{"formula": "CaVO3(OH)", "sg": "P1", "xc": "r2SCAN meta-GGA", "magnetic moment [μB/atom]": 0.00}
{"formula": "Si: the Si(001) surface with 1 Al, 2 O and 1 H added, structure 7d2d88", "xc": "PBEsol", "energy change from the start [eV]": -1.19}
{"formula": "WMoC2", "sg": "Imm2", "xc": "r2SCAN meta-GGA", "mean atomic volume [Å³ per atom]": 10.4}
{"formula": "KNaMoO4", "sg": "C2/m", "xc": "G0W0 with spin-orbit coupling", "calculated electronic band gap [eV]": 7.30}
{"formula": "Ni2LaSi2(103) surface", "sg": "I4/mmm", "case": "spin polarisation off", "xc": "r2SCAN meta-GGA", "E_surf [J/m²]": 1.24}
{"formula": "LuNi2B2C", "sg": "I4/mmm", "xc": "r2SCAN meta-GGA", "mean atomic volume [Å³ per atom]": 10.4}
{"formula": "Tl solute in Cu under +1.4 GPa at T = 425 °C", "xc": "DFT (PBEsol)", "remark": "positive pressure is hydrostatic tension", "solute–vacancy binding energy [eV]": 0.397, "energy barrier for exchange [eV]": 0.290}
{"formula": "Au Σ5(310) GB with Hf", "xc": "PBE", "GB energy [J/m²]": 0.177, "separation work [J/m²]": 1.57, "segregation energy of the most weakly bound solute [eV]": -0.392, "excess free volume per unit boundary area [Å]": 1.15}